C (space group Fd-3m), vacancy of C next to a vacancy of C, charge +1, spin 1/2, about Cs symmetry, nucleus: C with 3 C at 1.49 to 1.51 Å, 3.1 Å from the atom with the most spin by PBEsol on HSE06 geometries (remark: may be spin-contaminated) → isotropic HFCC for ¹³C -18.5 MHz, ¹³C anisotropic hyperfine parameter b (A∥ = a + 2b) -7.78 MHz, integrated spin magnetization in the atom's Voronoi volume -0.075 electrons
amorphous SiO2 with 4.1 OH per nm², band of the torsion of OH bonded to Si (one mode per cell) at the reacting site after the step O-H* + SiH3(NiPr2) → O-SiH3* + HNiPr2, 1.5 nm² cell by PBEsol (remark: not checked against measurements; one small patch, and a learned potential made the glass; the product may have lower forms; less sure, as it couples to atoms that were held; rough, from few k-points) → total in-plane IR intensity per cell (both components added) 53 km/mol
Al2CuMg (space group Cmcm) by r2SCAN (remark: not checked against measurements) → Sharvin conductance per unit area through the (001) plane 0.673 ×10¹⁵ S/m², Sharvin conductance per unit area through the (100) plane 0.620 ×10¹⁵ S/m², Sharvin conductance per unit area through the (010) plane 0.490 ×10¹⁵ S/m², Sharvin conductance per unit area through the (110) plane 0.617 ×10¹⁵ S/m², Sharvin conductance per unit area through the (101) plane 0.670 ×10¹⁵ S/m², Sharvin conductance per unit area through the (011) plane 0.644 ×10¹⁵ S/m²
gas-phase reaction e + Mo(CO)3(PH3) → CO⁺ + Mo(CO)2(PH3) + 2e by PBE0-D3(BJ)//ωB97X-D3(BJ) (remark: not checked against measurements) → thermochemical reaction threshold ΔE(0 K) 16.06 eV
CH3N(C)CH2(ads) → CH3N(C)CH(ads) + H(ads) on the Ru(0001) surface by optB88-vdW//rev-vdW-DF2 (remark: the same calculation in rev-vdW-DF2 missed its lab check) → energy barrier for the surface reaction from the adsorbed initial state 0.74 eV
a-In–Ga–Zn–O with cation ratio In:Ga:Zn = 1:1:4, O atom (bonded to 1 In and 3 Zn; 3.00 Å from the defect) at an O vacancy holding one H (charge -1; as H on metal; the missing O was bonded to 1 In, 1 Ga and 2 Zn; nearest metals Zn at 1.6 Å, In at 1.6 Å, Zn at 2.1 Å, Zn at 2.4 Å and Ga at 2.9 Å) by r2SCAN (remark: such values missed their lab check; a learned potential made the glass; it may ionize in a larger cell; metals trap two of the electrons, and in HSE06 such forms are almost never as stable as charge +1) → ¹⁷O C_Q -0.99 MHz, quadrupole asymmetry parameter η 0.21
cation-codoped polar orthorhombic Hf0.5Zr0.5O2 containing Ga (12.5% of cation sites) and Ta (12.5% of cation sites), stress-free, one quasi-random Hf12Zr12Ga4Ta4O64 cell by HSE06 (remark: not checked against measurements; the polar phase is strongly distorted) → a 5.352 Å, b lattice parameter 4.987 Å, c-axis lattice constant 5.047 Å
hexagonal Co (cobalt) (space group No. 194), freestanding [10-10]-oriented nanowire, 0.56 nm in diameter,, 10 atoms per repeat by RPBE on rescaled PBEsol geometries (remark: not checked against measurements) → E − E_bulk per atom at 0 K 1.129 eV per atom, excess energy per unit nominal surface area at 0 K 2.32 J m⁻²
antipolar orthorhombic (Pbca) Hf0.5Zr0.5O2 with Ge on 6.25% of the cation sites and uncompensated vacancies on 3.12% of the O sites, stress-free, one quasi-random Hf15Zr15Ge2O62 cell by r2SCAN+rVV10 → effective coordination number (ECN) of Ge 3.2, average first-shell bond length of Ge 2.005 Å, effective coordination number (ECN) of Hf 6.7, average first-shell bond length of Hf 2.125 Å, effective coordination number (ECN) of Zr 6.7, average first-shell bond length of Zr 2.145 Å
wurtzite Al0.75Sc0.25N with oxygen substituted on 6.25% of anion sites and a compensating cation-vacancy concentration of 2.08% of cation sites, stress-free, one quasi-random Al35Sc12N45O3 cell by r2SCAN+rVV10 (remark: not checked against measurements) → a 3.221 Å, c-axis lattice constant 4.999 Å
gas-phase dissociative electron attachment e⁻ + HfCpF → HfF + Cp⁻ by ωB97M-V//ωB97X-D3(BJ) (remark: not checked against measurements; spin-contaminated) → thermochemical reaction threshold ΔE(0 K) 2.48 eV
orthorhombic NbNiB2 (space group No. 62), r2SCAN structure, axes b < a < c by HSE06 → Sharvin conductance per unit area through the (001) plane 0.187 ×10¹⁵ S/m², Sharvin conductance per unit area through the (100) plane 0.417 ×10¹⁵ S/m², Sharvin conductance per unit area through the (010) plane 0.358 ×10¹⁵ S/m², Sharvin conductance per unit area through the (110) plane 0.344 ×10¹⁵ S/m², Sharvin conductance per unit area through the (101) plane 0.357 ×10¹⁵ S/m², Sharvin conductance per unit area through the (011) plane 0.341 ×10¹⁵ S/m²
BF2 adsorbed on Ir(211) by optB88-vdW//rev-vdW-DF2 (remark: the same calculation in rev-vdW-DF2 missed its lab check) → reaction energy to form it from the gases HF, BH3 and H2 -3.99 eV
β-Si3N4(0001) with mixed OH/NH termination (6.0 and 6.0 groups per nm², respectively), reaction O-H* + Ru(EtCp)(dmpd) → O-Ru(EtCp)* + Hdmpd (Ru(EtCp)(dmpd) = (2,4-dimethylpentadienyl)(ethylcyclopentadienyl)ruthenium), 1.50 nm² cell, gas at 10 Pa by transition-state theory on HSE06-D3(BJ)//r2SCAN+rVV10 (remark: r2SCAN+rVV10 missed its lab check on sticking probabilities; the slab has a lower form) → activation energy of the reaction from the adsorbed state, from the local Arrhenius slope at 250 °C 1.18 eV, decadic logarithm of the rate coefficient in s⁻¹ for reaction out of the adsorbed state at 250 °C 1.2, log10 of the back-reaction rate constant in s⁻¹ at 250 °C 9.7, lg of the reactive collision probability at the surface at 250 °C -9.5
gas-phase reaction InH2(NHMe) → InH3 + HN=CH2 by transition-state theory on PBE0-D3(BJ) (remark: not checked against measurements) → log10(k∞/s⁻¹) at 200 °C -2.9, log10(k∞/s⁻¹) at 300 °C -0.1, log10(k∞/s⁻¹) at 400 °C 1.8
CH3NCH2 adsorbed on Si-terminated ZrSi2(021) (axes c < a < b) by detailed balance with unit sticking on rev-vdW-DF2 (remark: this method missed its lab check on binding energies) → log10 k_des (s⁻¹) at 200 °C 0.0, log10 k_des (s⁻¹) at 300 °C 3.1, log10 k_des (s⁻¹) at 400 °C 5.3